Calculated properties

When Pt on Al's site in wurtzite AlN (space group P63mc) (in its lowest form at each charge) is calculated with HSE06 (remark: not checked against measurements), the lowest eigenvalue of the elastic dipole tensor in charge state -1, with the Fermi level at the VBM (positive for lattice expansion) is 5.2 eV, the middle of the three eigenvalues of the elastic dipole P, charge state q = -1, Fermi level pinned at the VBM, P > 0 for expansion is 12.9 eV and the P_1 in the -1 charge state for E_F = E_v (elastic dipole principal values ordered P_1 ≥ P_2 ≥ P_3, positive for dilatation of the crystal) is 18.1 eV.
When cobalt in an interstitial position (Coᵢ) in monoclinic hafnium oxide (in its lowest form at each charge) is calculated with r2SCAN (remark: the supercell may bias an open shell's anisotropy; not checked against measurements), the lowest eigenvalue of the elastic dipole tensor in charge state +1, with the Fermi level at the VBM (positive for lattice expansion) is 1.4 eV, the middle of the three eigenvalues of the elastic dipole P, charge state q = +1, Fermi level pinned at the VBM, P > 0 for expansion is 7.8 eV and the P_1 in the +1 charge state for E_F = E_v (elastic dipole principal values ordered P_1 ≥ P_2 ≥ P_3, positive for dilatation of the crystal) is 12.5 eV.
We ran DD-r²SCAN on a complex of fluorine in an interstitial position and a substitutional lithium impurity at the zinc site (Fᵢ–Li_Zn) in IGZO (space group P2/m) (with its cations ordered, in its lowest form at each charge) (remark: the supercell may bias an open shell's anisotropy; not checked against measurements) and found that its lowest eigenvalue of the elastic dipole tensor in charge state -1, with the Fermi level at the VBM (positive for lattice expansion) is 1.9 eV, its middle of the three eigenvalues of the elastic dipole P, charge state q = -1, Fermi level pinned at the VBM, P > 0 for expansion is 12.2 eV and its P_1 in the -1 charge state for E_F = E_v (elastic dipole principal values ordered P_1 ≥ P_2 ≥ P_3, positive for dilatation of the crystal) is 14.4 eV.
We ran r2SCAN on a complex of a vacant carbon site and a substitutional boron impurity at the carbon site (VC–BC) in zinc-blende silicon carbide (in its lowest form at each charge) (remark: not checked against measurements) and found that its lowest eigenvalue of the elastic dipole tensor in charge state 0 (positive for lattice expansion) is -0.7 eV, its median of the three elastic dipole tensor eigenvalues for the defect with charge 0 (positive when the crystal tends to expand) is 1.7 eV and its largest eigenvalue of the defect force-dipole tensor at charge 0 (positive when the defect expands the lattice) is 14.0 eV.
We ran DD-r²SCAN on a complex of hydrogen in an interstitial position and a substitutional oxygen impurity at the arsenic site (Hᵢ–O_As) in zinc-blende gallium arsenide (space group F4̄3m) (in its lowest form at each charge) and found that its lowest eigenvalue of the elastic dipole tensor in charge state 0 (positive for lattice expansion) is -12.2 eV, its median of the three elastic dipole tensor eigenvalues for the defect with charge 0 (positive when the crystal tends to expand) is -12.2 eV and its largest eigenvalue of the defect force-dipole tensor at charge 0 (positive when the defect expands the lattice) is 6.7 eV.
We ran r2SCAN on a substitutional antimony impurity at the silicon site (SbSi) in sinoite (disilicon dinitride oxide) (in its lowest form at each charge) (remark: the supercell may bias an open shell's anisotropy; not checked against measurements) and found that its lowest eigenvalue of the elastic dipole tensor in charge state 0 (positive for lattice expansion) is 2.9 eV, its median of the three elastic dipole tensor eigenvalues for the defect with charge 0 (positive when the crystal tends to expand) is 8.5 eV and its largest eigenvalue of the defect force-dipole tensor at charge 0 (positive when the defect expands the lattice) is 18.8 eV.
We ran PBEsol on ruthenium in an interstitial position (Ruᵢ) in cubic indium oxide (in the lowest form on its migration path) (remark: the supercell may bias an open shell's anisotropy; not checked against measurements) and found that its lowest eigenvalue of the elastic dipole tensor in charge state +2, with the Fermi level at the VBM (positive for lattice expansion) is 9.3 eV, its middle of the three eigenvalues of the elastic dipole P, charge state q = +2, Fermi level pinned at the VBM, P > 0 for expansion is 9.3 eV and its P_1 in the +2 charge state for E_F = E_v (elastic dipole principal values ordered P_1 ≥ P_2 ≥ P_3, positive for dilatation of the crystal) is 10.5 eV.
When a substitutional titanium impurity at the hafnium site (TiHf) in HZO (space group Pc) (an ordered alloy, in its lowest form at each charge) is calculated with HSE06 (remark: the supercell may bias an open shell's anisotropy; not checked against measurements), the lowest eigenvalue of the elastic dipole tensor in charge state -1, with the Fermi level at the VBM (positive for lattice expansion) is -3.3 eV, the middle of the three eigenvalues of the elastic dipole P, charge state q = -1, Fermi level pinned at the VBM, P > 0 for expansion is 0.2 eV and the P_1 in the -1 charge state for E_F = E_v (elastic dipole principal values ordered P_1 ≥ P_2 ≥ P_3, positive for dilatation of the crystal) is 0.4 eV.
When a boron-on-nitrogen antisite (BN) in c-boron nitride (in its lowest form at each charge) is calculated with HSE06 (remark: the spin is unsure; not checked against measurements), the lowest eigenvalue of the elastic dipole tensor in charge state 0 (positive for lattice expansion) is 8.4 eV, the median of the three elastic dipole tensor eigenvalues for the defect with charge 0 (positive when the crystal tends to expand) is 9.3 eV and the largest eigenvalue of the defect force-dipole tensor at charge 0 (positive when the defect expands the lattice) is 16.3 eV.
We ran HSE06 on copper in an interstitial position (Cuᵢ) in theta-alumina (in the lowest form on its migration path) (remark: not checked against measurements) and found that its lowest eigenvalue of the elastic dipole tensor in charge state +1, with the Fermi level at the VBM (positive for lattice expansion) is 10.2 eV, its middle of the three eigenvalues of the elastic dipole P, charge state q = +1, Fermi level pinned at the VBM, P > 0 for expansion is 11.9 eV and its P_1 in the +1 charge state for E_F = E_v (elastic dipole principal values ordered P_1 ≥ P_2 ≥ P_3, positive for dilatation of the crystal) is 20.9 eV.
We ran DD-r²SCAN on a vacant nitrogen site (VN) in beta-silicon nitride (space group P6₃/m) (in its lowest form at each charge) (remark: not checked against measurements) and found that its lowest eigenvalue of the elastic dipole tensor in charge state +1, with the Fermi level at the VBM (positive for lattice expansion) is -5.0 eV, its middle of the three eigenvalues of the elastic dipole P, charge state q = +1, Fermi level pinned at the VBM, P > 0 for expansion is -5.0 eV and its P_1 in the +1 charge state for E_F = E_v (elastic dipole principal values ordered P_1 ≥ P_2 ≥ P_3, positive for dilatation of the crystal) is -3.7 eV.
When interstitial Na in wurtzite ZnO (space group P63mc) (in the lowest form on its migration path) is calculated with PBEsol (remark: a rival form or path lies close; not checked against measurements), the lowest eigenvalue of the elastic dipole tensor in charge state +1, with the Fermi level at the VBM (positive for lattice expansion) is 7.6 eV, the middle of the three eigenvalues of the elastic dipole P, charge state q = +1, Fermi level pinned at the VBM, P > 0 for expansion is 11.3 eV and the P_1 in the +1 charge state for E_F = E_v (elastic dipole principal values ordered P_1 ≥ P_2 ≥ P_3, positive for dilatation of the crystal) is 11.3 eV.